DFT results

m-hafnium oxide, point defect C$_\text{i}$, total magnetization (μB): 0 for q = 0, 1 for q = -1, metastable minimum for q = -1 by r2SCAN + one-dimensional multiphonon theory with HSE06 coupling (remark: a lower electronic state was found; one charge is never the lowest (negative U); the host also self-traps holes; other routes probably dominate; such values missed their lab check badly, and real capture can be far faster) -> direct multiphonon capture cross-section at 300 K (hole capture at charge -1) 1.7e-21 cm²
gallium nitride (GaN), point defect Sb$_\text{N}$, net spin moment: 1 μB for charge +1, 0 μB for charge 0 by HISS + one-dimensional multiphonon theory with HSE06 coupling (remark: from an extrapolated curve; such values missed their lab check badly, and real capture can be far faster) -> direct multiphonon capture cross-section at 300 K (hole capture at charge 0) 1.6e-16 cm²
4H-silicon carbide, point defect In$_\text{Si}$, Si(h) site, total magnetization 1 μ_B (q = 0) and 0 μ_B (q = -1) by HISS + one-dimensional multiphonon theory with HSE06 coupling (remark: from an extrapolated curve; near or past the s-wave limit, so it only shows fast capture; such values missed their lab check badly, and real capture can be far faster) -> direct multiphonon capture cross-section at 300 K (hole capture at charge -1) 5.3e-13 cm²